[DFT-r2SCAN] amorphous In-Zn mixed oxide with a molar In-to-Zn ratio of 1:1, In atom (bonded to 5 O; 2.96 Å from the defect) at an O vacancy with one H 2.0 Å away (charge -1; as H on metal; the missing O was bonded to 3 In and 1 Zn; the metals nearest to the vacant site are Zn at 1.5 Å, In at 2.0 Å, In at 2.3 Å, In at 2.8 Å and In at 3.0 Å) (remark: not checked against measurements; a learned potential made the glass; it may ionize in a larger cell; metals trap two of the electrons, and in HSE06 such forms are almost never as stable as charge +1; without the cell's charged background, about 0.2 eV higher per unit of positive charge; with the core hole its sign may differ): initial-state indium 1s core-electron binding energy minus its mean value in the film without defects = -0.18 eV, change in the atom's initial-state In 1s binding energy on introducing the defect = -0.05 eV
[DFT-r2SCAN] amorphous mixed oxide of indium, gallium and zinc in the atomic proportions 2:1:1, In atom (bonded to 6 O; 3.63 Å from the defect) at interstitial H (charge -1; as a hydroxyl; nearest metals Ga at 2.4 Å, In at 2.5 Å, Ga at 2.7 Å, Zn at 2.7 Å and In at 2.7 Å) (remark: not checked against measurements; a learned potential made the glass; metals trap two of the electrons, and in HSE06 such forms are almost never as stable as charge +1; includes a lasting rearrangement of the glass; without the cell's charged background, about 0.2 eV higher per unit of positive charge; with the core hole its sign may differ): initial-state indium 1s core-electron binding energy minus its mean value in the film without defects = 0.20 eV, change in the atom's initial-state In 1s binding energy on introducing the defect = -0.03 eV
[DFT-r2SCAN] amorphous mixed oxide of indium, gallium and zinc in the atomic proportions 2:3:1, In atom (bonded to 6 O; 3.64 Å from the defect) at an O vacancy with one H 3.9 Å away (charge -1; as H on metal; the missing O was bonded to 1 In, 2 Ga and 1 Zn; the metals nearest to the vacant site are Zn at 1.5 Å, Ga at 1.8 Å, Ga at 2.1 Å, Zn at 2.6 Å and In at 3.6 Å) (remark: not checked against measurements; a learned potential made the glass; metals trap two of the electrons, and in HSE06 such forms are almost never as stable as charge +1; without the cell's charged background, about 0.2 eV higher per unit of positive charge; with the core hole its sign may differ): initial-state indium 1s core-electron binding energy minus its mean value in the film without defects = 0.12 eV, change in the atom's initial-state In 1s binding energy on introducing the defect = -0.05 eV
[DFT-r2SCAN] amorphous In-Ga oxide (In:Ga = 2:1), In atom (bonded to 5 O and 1 H; to 6 O without the defect; 2.08 Å from the defect) at an O vacancy holding two H (charge +2; as one H on metal and a hydroxyl; the missing O was bonded to 2 In and 1 Ga; nearest metals Ga at 1.9 Å, In at 2.2 Å, In at 2.2 Å, In at 3.4 Å and In at 3.7 Å) (remark: not checked against measurements; a learned potential made the glass; without the cell's charged background, about 0.2 eV higher per unit of positive charge; with the core hole its sign may differ): initial-state indium 1s core-electron binding energy minus its mean value in the film without defects = 0.64 eV, change in the atom's initial-state In 1s binding energy on introducing the defect = 0.57 eV
[DFT-r2SCAN] amorphous mixed oxide of indium, gallium and zinc in the atomic proportions 1:4:1, In atom (bonded to 4 O and 1 H; to 6 O without the defect; 1.95 Å from the defect) at an O vacancy holding one H (charge +1; as H on metal; the missing O was bonded to 1 In, 1 Ga and 1 Zn; nearest metals Ga at 1.9 Å, In at 2.2 Å, Zn at 2.2 Å, Ga at 3.4 Å and Ga at 3.6 Å) (remark: not checked against measurements; a learned potential made the glass; without the cell's charged background, about 0.2 eV higher per unit of positive charge; with the core hole its sign may differ): initial-state indium 1s core-electron binding energy minus its mean value in the film without defects = 0.74 eV, change in the atom's initial-state In 1s binding energy on introducing the defect = 0.72 eV
[DFT-r2SCAN] amorphous mixed oxide of indium, gallium and zinc in the atomic proportions 3:1:2, In atom (neighbours O at 2.05, 2.08, 2.09, 2.14 and 2.29 Å; nearest metal Ga at 3.03 Å; 2.59 Å from the defect) at an O vacancy (charge +2; the missing O was bonded to 1 In, 1 Ga and 1 Zn; nearest metals Zn at 1.8 Å, Ga at 2.0 Å, In at 2.6 Å, In at 3.3 Å and In at 3.4 Å) (remark: not checked against measurements; a learned potential made the glass; the structure isn't a minimum in HSE06; without the cell's charged background, about 0.2 eV higher per unit of positive charge; with the core hole its sign may differ): initial-state indium 1s core-electron binding energy minus its mean value in the film without defects = 0.29 eV, change in the atom's initial-state In 1s binding energy on introducing the defect = 0.44 eV
[DFT-r2SCAN] amorphous mixed oxide of indium, gallium and zinc in the atomic proportions 1:3:2, In atom (bonded to 5 O; to 6 O without the defect; 3.82 Å from the defect) at an O vacancy holding two H (charge 0; as two H on metals; the missing O was bonded to 1 Ga and 3 Zn; nearest metals Zn at 1.7 Å, Zn at 2.0 Å, Ga at 2.3 Å, Zn at 2.9 Å and Ga at 3.2 Å) (remark: not checked against measurements; a learned potential made the glass; with the core hole its sign may differ): initial-state indium 1s core-electron binding energy minus its mean value in the film without defects = -0.12 eV, change in the atom's initial-state In 1s binding energy on introducing the defect = 0.04 eV
[DFT-r2SCAN] amorphous In-Ga mixed oxide with a molar In-to-Ga ratio of 3:1, In atom (bonded to 5 O; to 6 O without the defect; 2.88 Å from the defect) at interstitial H (charge -1; as H on metal; nearest metals In at 1.8 Å, In at 1.9 Å, In at 2.9 Å, In at 3.2 Å and In at 3.3 Å) (remark: not checked against measurements; a learned potential made the glass; usually not the lowest form at this charge; without the cell's charged background, about 0.2 eV higher per unit of positive charge; with the core hole its sign may differ): initial-state indium 1s core-electron binding energy minus its mean value in the film without defects = 0.15 eV, change in the atom's initial-state In 1s binding energy on introducing the defect = 0.11 eV
[DFT-r2SCAN] amorphous In₂O₃ (a-In₂O₃), In atom (with a share of the trapped electrons; neighbours O at 2.09, 2.14, 2.14 and 2.28 Å; nearest metal In at 3.08 Å; 1.81 Å from the defect) at an O vacancy with one H 3.8 Å away (charge -1; as H on metal; the missing O was bonded to 3 In; the metals nearest to the vacant site are In at 1.8 Å, In at 1.9 Å, In at 2.2 Å, In at 3.5 Å and In at 3.5 Å) (remark: not checked against measurements; a learned potential made the glass; it may ionize in a larger cell; metals trap two of the electrons, and in HSE06 such forms are almost never as stable as charge +1; without the cell's charged background, about 0.2 eV higher per unit of positive charge; with the core hole its sign may differ): initial-state indium 1s core-electron binding energy minus its mean value in the film without defects = 0.43 eV, change in the atom's initial-state In 1s binding energy on introducing the defect = 0.77 eV
[DFT-r2SCAN] amorphous mixed oxide of indium, gallium and zinc in the atomic proportions 3:2:1, In atom (bonded to 5 O; 3.13 Å from the defect) at an O vacancy (charge 0; the missing O was bonded to 1 In, 1 Ga and 1 Zn; nearest metals Zn at 1.5 Å, Ga at 1.7 Å, In at 2.5 Å, In at 3.1 Å and Ga at 3.4 Å) (remark: not checked against measurements; a learned potential made the glass; with the core hole its sign may differ): initial-state indium 1s core-electron binding energy minus its mean value in the film without defects = 0.46 eV, change in the atom's initial-state In 1s binding energy on introducing the defect = 0.03 eV
[DFT-r2SCAN] amorphous In-Ga-Zn oxide (In:Ga:Zn = 2:1:2), In atom (bonded to 7 O; 3.79 Å from the defect) at an O vacancy holding one H (charge +1; as H on metal; the missing O was bonded to 1 Ga and 3 Zn; nearest metals Zn at 2.0 Å, Zn at 2.2 Å, Ga at 2.3 Å, Zn at 2.7 Å and Zn at 3.3 Å) (remark: not checked against measurements; a learned potential made the glass; without the cell's charged background, about 0.2 eV higher per unit of positive charge; with the core hole its sign may differ): initial-state indium 1s core-electron binding energy minus its mean value in the film without defects = -0.01 eV, change in the atom's initial-state In 1s binding energy on introducing the defect = 0.04 eV
[DFT-r2SCAN] amorphous In-Ga mixed oxide with a molar In-to-Ga ratio of 1:2, In atom (bonded to 6 O; 2.45 Å from the defect) at an O vacancy holding two H (charge +2; as one H on metal and a hydroxyl; the missing O was bonded to 2 In and 1 Ga; nearest metals Ga at 1.9 Å, In at 2.7 Å, Ga at 3.0 Å, Ga at 3.2 Å and In at 3.4 Å) (remark: not checked against measurements; a learned potential made the glass; without the cell's charged background, about 0.2 eV higher per unit of positive charge; with the core hole its sign may differ): initial-state indium 1s core-electron binding energy minus its mean value in the film without defects = -0.28 eV, change in the atom's initial-state In 1s binding energy on introducing the defect = 0.21 eV
[DFT-r2SCAN] amorphous mixed oxide of indium, gallium and zinc in the atomic proportions 10:1:1, In atom (bonded to 6 O; 3.78 Å from the defect) at an O vacancy (charge 0; the missing O was bonded to 3 In; nearest metals In at 2.1 Å, In at 2.2 Å, In at 2.8 Å, In at 3.6 Å and In at 3.6 Å) (remark: not checked against measurements; a learned potential made the glass; it may ionize in a larger cell; includes a lasting rearrangement of the glass; with the core hole its sign may differ): initial-state indium 1s core-electron binding energy minus its mean value in the film without defects = -0.28 eV, change in the atom's initial-state In 1s binding energy on introducing the defect = -0.40 eV
[DFT-r2SCAN] amorphous In-Ga-Zn oxide (In:Ga:Zn = 2:1:3), In atom (bonded to 5 O; 2.79 Å from the defect) at interstitial H (charge -1; as a hydroxyl; nearest metals Ga at 2.3 Å, Zn at 2.6 Å, Ga at 2.6 Å, In at 2.8 Å and In at 2.8 Å) (remark: not checked against measurements; a learned potential made the glass; metals trap two of the electrons, and in HSE06 such forms are almost never as stable as charge +1; includes a lasting rearrangement of the glass; without the cell's charged background, about 0.2 eV higher per unit of positive charge; with the core hole its sign may differ): initial-state indium 1s core-electron binding energy minus its mean value in the film without defects = -0.15 eV, change in the atom's initial-state In 1s binding energy on introducing the defect = -0.05 eV
[DFT-r2SCAN] amorphous mixed oxide of indium, gallium and zinc in the atomic proportions 4:1:1, In atom (bonded to 6 O; 3.82 Å from the defect) at an O vacancy holding one H (charge -1; as H on metal; the missing O was bonded to 4 In; nearest metals In at 1.6 Å, In at 2.0 Å, In at 2.3 Å, In at 2.7 Å and In at 3.8 Å) (remark: not checked against measurements; a learned potential made the glass; it may ionize in a larger cell; metals trap two of the electrons, and in HSE06 such forms are almost never as stable as charge +1; without the cell's charged background, about 0.2 eV higher per unit of positive charge; with the core hole its sign may differ): initial-state indium 1s core-electron binding energy minus its mean value in the film without defects = -0.27 eV, change in the atom's initial-state In 1s binding energy on introducing the defect = -0.03 eV
[DFT-r2SCAN] amorphous In-Zn mixed oxide with a molar In-to-Zn ratio of 2:1, In atom (bonded to 5 O and 1 H; to 5 O without the defect; 2.03 Å from the defect) at interstitial H (charge -1; as H on metal; nearest metals In at 1.9 Å, In at 2.0 Å, Zn at 2.5 Å, Zn at 2.8 Å and In at 3.0 Å) (remark: not checked against measurements; a learned potential made the glass; usually not the lowest form at this charge; without the cell's charged background, about 0.2 eV higher per unit of positive charge; with the core hole its sign may differ): initial-state indium 1s core-electron binding energy minus its mean value in the film without defects = -0.29 eV, change in the atom's initial-state In 1s binding energy on introducing the defect = 0.01 eV